amorphous SiO2 with 4.1 OH per 100 Å² of surface, reaction C2H3O2* + NH3 → AcOH + NH2* at a full inhibitor layer of acetic acid (bound by AcOH + OH* → C2H3O2* + H2O; 3.4 per nm²), at a gas pressure of 10 Pa, in a 1.45 nm² simulation cell by transition-state theory on r2SCAN+rVV10 (remark: this method missed its lab check on layers' densities and losses; a higher saddle may lie on the way; one patch of a glass that a learned potential made; the loss may only thin the layer; the slab has a lower form) → log10 of the site-normalised net rate (s⁻¹) at 150 °C, parallel reactions not considered -3.1, log10 of the site-normalised net rate (s⁻¹) at 250 °C, parallel reactions not considered -2.5, log10 of the site-normalised net rate (s⁻¹) at 350 °C, parallel reactions not considered -2.1, log10 of the site-normalised net rate (s⁻¹) at 450 °C, parallel reactions not considered -1.8
Cu (111), bare, reaction [C4H9S]* + HfCl4 → Cl* + [C4H9S]HfCl3 at a full inhibitor layer of butanethiol (bound by BuSH → C4H9S* + ½ H2; 6.1 per nm²), at a gas pressure of 10 Pa, in a 1.48 nm² simulation cell by transition-state theory on rev-vdW-DF2//r2SCAN+rVV10 (remark: not checked against measurements; from a constrained structure, not a true saddle; the final products' energy is unknown; with estimated vibrations) → log10 of the site-normalised net rate (s⁻¹) at 150 °C, parallel reactions not considered -43.1, log10 of the site-normalised net rate (s⁻¹) at 250 °C, parallel reactions not considered -34.8, log10 of the site-normalised net rate (s⁻¹) at 350 °C, parallel reactions not considered -29.2
amorphous HfO2 with 6.7 OH per 100 Å² of surface, reaction CF3COOH → O2CCF3* + H*, at a gas pressure of 10 Pa, in a 1.19 nm² simulation cell by transition-state theory on rev-vdW-DF2//r2SCAN+rVV10 (remark: this method missed its lab check on sticking probabilities; no saddle was found; one patch of a glass that a learned potential made; other bonds change too; the product can fall back, so it assumes a further step that takes 1 s) → log10 of the site-normalised net rate (s⁻¹) at 150 °C, parallel reactions not considered 3.7, log10 of the site-normalised net rate (s⁻¹) at 250 °C, parallel reactions not considered 0.4, log10 of the site-normalised net rate (s⁻¹) at 350 °C, parallel reactions not considered -1.9, log10 of the site-normalised net rate (s⁻¹) at 450 °C, parallel reactions not considered -3.6
W (110), bare, reaction Ru(tmm)(CO)3 → C7H5O3Ru* + H* (by C-H scission; Ru(tmm)(CO)3 = tricarbonyl(trimethylenemethane)ruthenium) at a full inhibitor layer of ethanol (bound by EtOH → C2H5O* + ½ H2; 6.7 per nm²), less one molecule per cell,, at a gas pressure of 10 Pa, in a 1.48 nm² simulation cell by transition-state theory on rev-vdW-DF2//r2SCAN+rVV10 (remark: not checked against measurements; assumes that the H is carried off; other bonds change too; the inhibitors move aside, over an unknown barrier; the reference layer relaxed to a lower form; with estimated vibrations) → log10 of the site-normalised net rate (s⁻¹) at 150 °C, parallel reactions not considered -8.3, log10 of the site-normalised net rate (s⁻¹) at 250 °C, parallel reactions not considered -7.4, log10 of the site-normalised net rate (s⁻¹) at 350 °C, parallel reactions not considered -6.7
β-Si3N4(0001) surface terminated with 6.0 OH nm⁻² and 6.0 NH nm⁻², reaction N-H* + Hf(OiPr)4 → N-Hf(OiPr)3* + iPrOH (Hf(OiPr)4 = tetraisopropoxohafnium), at a gas pressure of 10 Pa, in a 1.50 nm² simulation cell by transition-state theory on r2SCAN+rVV10 (remark: this method missed its lab check on sticking probabilities; a lower path may exist; the slab has a lower form; with estimated vibrations) → log10 of the site-normalised net rate (s⁻¹) at 150 °C, parallel reactions not considered -1.2, log10 of the site-normalised net rate (s⁻¹) at 250 °C, parallel reactions not considered -0.4, log10 of the site-normalised net rate (s⁻¹) at 350 °C, parallel reactions not considered -1.1, log10 of the site-normalised net rate (s⁻¹) at 450 °C, parallel reactions not considered -1.6
pristine TiN(100), reaction Mo(NtBu)2(NMe2)2 → Mo(NtBu)2(NMe2)* + NMe2* (Mo(NtBu)2(NMe2)2 = bis(tert-butylimido)bis(dimethylamido)molybdenum) at a full inhibitor layer of 3-hexyne (bound by hexyne → C6H9* + ½ H2; 2.8 per nm²), at a gas pressure of 10 Pa, in a 1.78 nm² simulation cell by transition-state theory on r2SCAN+rVV10 (remark: not checked against measurements; a product has no bond to the surface, and might desorb; an unconfirmed saddle; its electronic state is in doubt; other bonds change too; the inhibitors move aside, over an unknown barrier; the product can fall back, so it assumes a further step that takes 1 s; with estimated vibrations) → log10 of the site-normalised net rate (s⁻¹) at 150 °C, parallel reactions not considered -24.5, log10 of the site-normalised net rate (s⁻¹) at 250 °C, parallel reactions not considered -22.2, log10 of the site-normalised net rate (s⁻¹) at 350 °C, parallel reactions not considered -21.7
amorphous Al2O3 with 7.2 OH per 100 Å² of surface, reaction O-H* + MoCl5 → O-MoCl4* + HCl at a full inhibitor layer of pyrrole (bound by pyrrole + OH* → C4H4N* + H2O; 2.7 per nm²), at a gas pressure of 10 Pa, in a 1.11 nm² simulation cell by transition-state theory on HSE06-D3(BJ)//r2SCAN+rVV10 (remark: not checked against measurements; from a constrained structure, not a true saddle; its electronic state is in doubt; one patch of a glass that a learned potential made; the separated products may be too high; the slab has a lower form; the true top may be higher; with estimated vibrations) → log10 of the site-normalised net rate (s⁻¹) at 250 °C, parallel reactions not considered 4.1, log10 of the site-normalised net rate (s⁻¹) at 400 °C, parallel reactions not considered 4.0, log10 of the site-normalised net rate (s⁻¹) at 550 °C, parallel reactions not considered 3.2
Ru (0001), bare, reaction Ru(tmm)(CO)3 → C7H5O3Ru* + H* (by C-H scission; Ru(tmm)(CO)3 = tricarbonyl(trimethylenemethane)ruthenium) at a full inhibitor layer of N,N-dimethylaniline (bound by PhNMe2 → C8H10N* + ½ H2; 1.9 per nm²), at a gas pressure of 10 Pa, in a 1.57 nm² simulation cell by transition-state theory on r2SCAN+rVV10 (remark: not checked against measurements; assumes that the H is carried off; the inhibitors move aside, over an unknown barrier; with estimated vibrations) → log10 of the site-normalised net rate (s⁻¹) at 150 °C, parallel reactions not considered -13.9, log10 of the site-normalised net rate (s⁻¹) at 250 °C, parallel reactions not considered -11.5, log10 of the site-normalised net rate (s⁻¹) at 350 °C, parallel reactions not considered -9.8
hydroxylated m-ZrO2(-111) surface (4.5 bridging OH/nm²), reaction Ru(EtCp)2 → Ru(EtCp)* + EtCp* (Ru(EtCp)2 = bis(ethylcyclopentadienyl)ruthenium), at a gas pressure of 10 Pa, in a 1.33 nm² simulation cell by transition-state theory on rev-vdW-DF2//r2SCAN+rVV10 (remark: this method missed its lab check on sticking probabilities; the product can fall back, so it assumes a further step that takes 1 s; the saddle may be that of another motion; with estimated vibrations) → log10 of the site-normalised net rate (s⁻¹) at 150 °C, parallel reactions not considered -28.6, log10 of the site-normalised net rate (s⁻¹) at 250 °C, parallel reactions not considered -26.0, log10 of the site-normalised net rate (s⁻¹) at 350 °C, parallel reactions not considered -24.2, log10 of the site-normalised net rate (s⁻¹) at 450 °C, parallel reactions not considered -22.9